Computed values

Crystal & Space group & Case & Method & Remark & Result \\
\hline
MgLaCuGa & F$\bar{4}$3m & - & HSE06 & - & lowest zone-centre optic mode frequency (negative when imaginary) 87.52 cm-1 \\
Mg$_6$In$_2$N & P4/mmm & - & MACE-MPA-0 (machine-learned potential) & - & V/N 19 Å³/atom \\
NbPdSi & P$\bar{6}$2m & - & PBEsol & without LO-TO splitting & top zone-centre optical mode 377 cm-1 \\
MgInAlO$_4$ & R3m & +2% [0001] uniaxial strain & r2SCAN & without LO-TO splitting & top zone-centre optical mode 699 cm-1 \\
Pb$_7$Sn$_3$ & C2/m & (001) in-plane biaxial strain of -1% & r2SCAN & - & V/N 30 Å³/atom \\
antiperovskite Sr$_3$NSb & Pm$\bar{3}$m & (001) in-plane biaxial strain of -2% & SevenNet-l3i5 (machine-learned potential) & - & V/N 28 Å³/atom \\
Y2SnMoO8 & I-4 & - & CHGNet 0.3.0+D3(BJ) (machine-learned potential) & without LO-TO splitting & top zone-centre optical mode 797 cm-1 \\
KMgCuSe$_2$ & P2/c & at 4 GPa & DSH & - & calculated smallest direct gap 3.957 eV \\